PbPd4Sn [Pmn2_1, no. 31] / DFT-PBEsol / mean distance from Pb to its 10 nearest neighbours: 2.829 Å